Q: What does PBEsol on HSE06 geometries give for a tellurium-on-oxygen substitution (Te_O) in m-ZrO₂ (charge +1, spin 1/2, on the O site with 3 Zr at a mean 2.09 Å, about C1 symmetry, nucleus: Zr with 6 O at 2.04 to 2.31 Å and 1 Te at 2.71 Å, 2.71 Å from the atom with the most spin) (remark: this charge is never the stable one; the sign means little, as η is near 1)?
A: The quadrupolar coupling constant of ⁹¹Zr is 25.8 MHz.

Q: What does HSE06 give for the tungsten–oxygen complex (W_Hf–Oᵢ) in HfZrO₄ (Pc) (polar orthorhombic phase, Hf and Zr in alternate (001) planes, charge +1, spin 1/2, about C1 symmetry, nucleus: Zr with 8 O at 2.13 to 2.46 Å, 4.4 Å from the atom with the most spin) (remark: not checked against measurements; this charge is never the stable one)?
A: The quadrupolar coupling constant of ⁹¹Zr is 15.3 MHz and the nuclear quadrupole coupling asymmetry η is 0.45.

Q: What does PBEsol on HSE06 geometries give for Hf on Al's site next to Zr on Al's site in wurtzite AlN (P63mc) (charge +1, spin 1/2, about C1 symmetry, nucleus: Zr with 4 N at 2.04 to 2.10 Å, part of the defect and with the most spin) (remark: not checked against measurements)?
A: The quadrupolar coupling constant of ⁹¹Zr is 33.8 MHz.

Task: estimate the PBEsol on HSE06 geometries result for Y on Hf's site next to Zr on Hf's site in HfO2 (Pca21) (charge 0, spin 1/2, about C1 symmetry, nucleus: Zr with 7 O at 2.04 to 2.25 Å, part of the defect, 4.38 Å from the atom with the most spin) (remark: the electron may be partly the host's own; the sign means little, as η is near 1).
Answer: quadrupolar coupling constant of ⁹¹Zr -16.6 MHz